[r2SCAN] amorphous In-Ga-Zn oxide (In:Ga:Zn = 2:1:3), O atom (bonded to 1 In and 2 Ga; to 2 In and 2 Ga without the defect; 3.69 Å from the defect) at an O vacancy with one H 3.7 Å away (charge +1; as H on metal; the missing O was bonded to 3 In and 2 Zn; the metals nearest to the vacant site are Zn at 2.2 Å, In at 2.2 Å, In at 2.3 Å, In at 2.5 Å and Zn at 2.5 Å) (remark: not checked against measurements; a learned potential made the glass; without the cell's charged background, about 0.2 eV higher per unit of positive charge; with the core hole its sign may differ): initial-state O 1s binding energy relative to the average for oxygen in the defect-free film = 0.52 eV, change in the atom's initial-state O 1s binding energy on introducing the defect = -0.14 eV
[r2SCAN] a-In–Ga–Zn–O with cation ratio In:Ga:Zn = 3:2:1, O atom (neighbours Ga at 1.89 Å (which has 4 O), Ga at 1.93 Å (3 O), Zn at 2.02 Å (5 O), In at 2.35 Å (5 O); 2.51 Å from the defect) at an O vacancy holding one H (charge +1; as H on metal; the missing O was bonded to 2 In, 1 Ga and 1 Zn; nearest metals Ga at 1.9 Å, Zn at 2.1 Å, In at 2.3 Å, In at 2.7 Å and In at 3.2 Å) (remark: not checked against measurements; a learned potential made the glass; without the cell's charged background, about 0.2 eV higher per unit of positive charge; with the core hole its sign may differ): initial-state O 1s binding energy relative to the average for oxygen in the defect-free film = 0.45 eV, change in the atom's initial-state O 1s binding energy on introducing the defect = 0.36 eV
[r2SCAN] a-In-Ga-O (cation ratio In:Ga = 1:5), O atom (bonded to 3 Ga; to 4 Ga without the defect; 2.95 Å from the defect) at an O vacancy (charge 0; the missing O was bonded to 3 Ga; nearest metals Ga at 1.5 Å, Ga at 1.8 Å, Ga at 2.4 Å, Ga at 2.9 Å and In at 3.6 Å) (remark: not checked against measurements; a learned potential made the glass; with the core hole its sign may differ): initial-state O 1s binding energy relative to the average for oxygen in the defect-free film = 0.49 eV, change in the atom's initial-state O 1s binding energy on introducing the defect = 0.14 eV
[r2SCAN] a-In-Zn-O (cation ratio In:Zn = 2:1), O atom (bonded to 1 In and 3 Zn; 2.75 Å from the defect) at interstitial H (charge -1; as a hydroxyl; nearest metals In at 2.5 Å, Zn at 2.5 Å, In at 2.6 Å, In at 2.7 Å and In at 3.0 Å) (remark: not checked against measurements; a learned potential made the glass; it may ionize in a larger cell; metals trap two of the electrons, and in HSE06 such forms are almost never as stable as charge +1; without the cell's charged background, about 0.2 eV higher per unit of positive charge; with the core hole its sign may differ): initial-state O 1s binding energy relative to the average for oxygen in the defect-free film = -0.16 eV, change in the atom's initial-state O 1s binding energy on introducing the defect = 0.39 eV
[r2SCAN] a-In–Ga–Zn–O with cation ratio In:Ga:Zn = 1:4:1, O atom (bonded to 3 Ga and 1 Zn; 3.68 Å from the defect) at interstitial H (charge +1; as a hydroxyl; nearest metals Ga at 2.5 Å, Ga at 2.6 Å, Ga at 2.6 Å, Ga at 3.1 Å and Ga at 3.2 Å) (remark: not checked against measurements; a learned potential made the glass; without the cell's charged background, about 0.2 eV higher per unit of positive charge; with the core hole its sign may differ): initial-state O 1s binding energy relative to the average for oxygen in the defect-free film = -0.10 eV, change in the atom's initial-state O 1s binding energy on introducing the defect = 0.05 eV
[r2SCAN] a-Ga-Zn-O (cation ratio Ga:Zn = 1:1), O atom (bonded to 2 Ga and 1 Zn; 3.86 Å from the defect) at an O vacancy holding one H (charge -1; as H on metal; the missing O was bonded to 2 Ga and 1 Zn; nearest metals Zn at 1.7 Å, Ga at 1.9 Å, Zn at 2.5 Å, Zn at 3.0 Å and Ga at 3.1 Å) (remark: not checked against measurements; a learned potential made the glass; metals trap two of the electrons; includes a lasting rearrangement of the glass; without the cell's charged background, about 0.2 eV higher per unit of positive charge; with the core hole its sign may differ): initial-state O 1s binding energy relative to the average for oxygen in the defect-free film = 0.03 eV, change in the atom's initial-state O 1s binding energy on introducing the defect = 0.19 eV
[r2SCAN] a-In-Zn-O (cation ratio In:Zn = 1:3), O atom (bonded to 4 Zn; 3.02 Å from the defect) at an O vacancy with one H 3.7 Å away (charge -1; as H on metal; the missing O was bonded to 4 Zn; the metals nearest to the vacant site are Zn at 1.3 Å, Zn at 1.7 Å, Zn at 1.7 Å, Zn at 2.8 Å and In at 3.3 Å) (remark: not checked against measurements; a learned potential made the glass; it may ionize in a larger cell; metals trap two of the electrons, and in HSE06 such forms are almost never as stable as charge +1; includes a lasting rearrangement of the glass; without the cell's charged background, about 0.2 eV higher per unit of positive charge; with the core hole its sign may differ): initial-state O 1s binding energy relative to the average for oxygen in the defect-free film = -0.16 eV, change in the atom's initial-state O 1s binding energy on introducing the defect = -0.35 eV
[r2SCAN] InGaZnO4 (amorphous, low density, 4.75 g/cm³), O atom (bonded to 1 In and 3 Zn; 3.51 Å from the defect) at an O vacancy holding one H (charge -1; as H on metal; the missing O was bonded to 3 In; nearest metals In at 1.7 Å, In at 1.7 Å, In at 2.2 Å, Zn at 3.1 Å and Zn at 3.3 Å) (remark: not checked against measurements; a learned potential made the glass; it may ionize in a larger cell; metals trap two of the electrons, and in HSE06 such forms are almost never as stable as charge +1; without the cell's charged background, about 0.2 eV higher per unit of positive charge; with the core hole its sign may differ): initial-state O 1s binding energy relative to the average for oxygen in the defect-free film = 0.00 eV, change in the atom's initial-state O 1s binding energy on introducing the defect = -0.21 eV
[r2SCAN] amorphous Ga-Zn oxide (Ga:Zn = 1:5), O atom (bonded to 1 Ga and 2 Zn; to 1 Ga and 3 Zn without the defect; 3.54 Å from the defect) at an O vacancy (charge +2; the missing O was bonded to 4 Zn; nearest metals Zn at 1.6 Å, Zn at 1.9 Å, Zn at 2.2 Å, Zn at 2.5 Å and Zn at 3.1 Å) (remark: not checked against measurements; a learned potential made the glass; includes a lasting rearrangement of the glass; without the cell's charged background, about 0.2 eV higher per unit of positive charge; with the core hole its sign may differ): initial-state O 1s binding energy relative to the average for oxygen in the defect-free film = -0.18 eV, change in the atom's initial-state O 1s binding energy on introducing the defect = -0.52 eV
[r2SCAN] a-In-Ga-O (cation ratio In:Ga = 3:1), O atom (bonded to 2 In and 1 Ga; 3.72 Å from the defect) at interstitial H (charge +1; as a hydroxyl; nearest metals Ga at 2.4 Å, In at 2.6 Å, In at 2.7 Å, In at 2.8 Å and In at 3.1 Å) (remark: not checked against measurements; a learned potential made the glass; without the cell's charged background, about 0.2 eV higher per unit of positive charge; with the core hole its sign may differ): initial-state O 1s binding energy relative to the average for oxygen in the defect-free film = 0.69 eV, change in the atom's initial-state O 1s binding energy on introducing the defect = 0.34 eV
[r2SCAN] a-In–Ga–Zn–O with cation ratio In:Ga:Zn = 4:1:1, O atom (bonded to 4 In; 3.25 Å from the defect) at an O vacancy holding two H (charge 0; as two H on metals; the missing O was bonded to 3 In; nearest metals In at 2.1 Å, In at 2.2 Å, In at 2.2 Å, In at 3.0 Å and In at 3.4 Å) (remark: not checked against measurements; a learned potential made the glass; with the core hole its sign may differ): initial-state O 1s binding energy relative to the average for oxygen in the defect-free film = -0.11 eV, change in the atom's initial-state O 1s binding energy on introducing the defect = 0.02 eV
[r2SCAN] amorphous In-Ga-Zn oxide (In:Ga:Zn = 10:1:1), O atom (bonded to 2 In and 1 Zn; 3.79 Å from the defect) at interstitial H (charge +1; as a hydroxyl; nearest metals In at 2.6 Å, Ga at 2.7 Å, In at 2.7 Å, In at 3.3 Å and In at 3.4 Å) (remark: not checked against measurements; a learned potential made the glass; includes a lasting rearrangement of the glass; without the cell's charged background, about 0.2 eV higher per unit of positive charge; with the core hole its sign may differ): initial-state O 1s binding energy relative to the average for oxygen in the defect-free film = -0.65 eV, change in the atom's initial-state O 1s binding energy on introducing the defect = 0.01 eV